DFT results

Crystal	Space group	System	Method	Remark	Result
O6Si2Sn	C222	at a pressure of 12 GPa	PBE	-	ρ 4.197 g/cm^3; avg. NN distance r_NN 1.654 Å; average Sn-site bond length (4 nearest neighbors) 1.954 Å
Mg2LaPt9	R-3m	-	PBEsol	-	ρ 15.31 g/cm^3; avg. NN distance r_NN 2.728 Å; unit-cell edge length a 5.305 Å; unit cell dimension c 25.95 Å; mean first-shell distance at the Pt site 2.667 Å
ordered Sn0.5Ge0.5Te2	P-3m1	-	r²SCAN+rVV10	-	ρ 6.697 g/cm^3; avg. NN distance r_NN 2.964 Å; unit-cell edge length a 4.214 Å; unit cell dimension c 11.32 Å; average Te-site bond length (3 nearest neighbors) 2.964 Å
MnCd4S5	P3m1	-	PBE	-	ρ 4.361 g/cm^3; avg. NN distance r_NN 2.523 Å; unit-cell edge length a 4.161 Å; unit cell dimension c 33.77 Å; average Cd-site bond length (4 nearest neighbors) 2.563 Å
SeTe2Zn3	P-3m1	-	PBEsol	-	ρ 6.918 g/cm^3; avg. NN distance r_NN 2.737 Å; unit-cell edge length a 3.886 Å; unit cell dimension c 9.732 Å; average Zn-site bond length (6 nearest neighbors) 2.770 Å
Rb2AuSbI6	P4/mmm	-	PBEsol	-	ρ 5.064 g/cm^3; avg. NN distance r_NN 3.123 Å; unit-cell edge length a 5.881 Å; unit cell dimension c 11.86 Å; average Au-site bond length (6 nearest neighbors) 2.937 Å
AlGaIn2Se6	R3	-	PBE	-	ρ 5.512 g/cm^3; avg. NN distance r_NN 2.583 Å; unit-cell edge length a 6.775 Å; unit cell dimension c 18.19 Å; average Se-site bond length (4 nearest neighbors) 2.717 Å
WSeO6	P4mm	-	PBEsol	doubtful	ρ 5.731 g/cm^3; unit cell dimension c 4.030 Å
TaWTiN3	P-62c	-	PBEsol	-	ρ 11.96 g/cm^3; avg. NN distance r_NN 2.044 Å; unit-cell edge length a 5.090 Å; unit cell dimension c 5.626 Å
CoFeNi3Pt3	Pmm2	-	PBE	-	ρ 13.97 g/cm^3; avg. NN distance r_NN 2.605 Å; unit-cell edge length a 3.779 Å; b-axis length 3.782 Å; unit cell dimension c 7.286 Å; average Fe-site bond length (12 nearest neighbors) 2.644 Å
ordered ReS0.25Te1.75	Cm	-	rev-vdW-DF2	-	ρ 9.603 g/cm^3; avg. NN distance r_NN 2.620 Å; unit-cell edge length a 28.58 Å; b-axis length 3.316 Å; unit cell dimension c 6.235 Å; cell angle beta (conventional cell) 102.2 deg
Cl2PtSb2Zr	P2/m	-	PBE	-	ρ 6.346 g/cm^3; avg. NN distance r_NN 2.600 Å; unit-cell edge length a 6.362 Å; b-axis length 3.972 Å; unit cell dimension c 6.895 Å; cell angle beta (conventional cell) 115.6 deg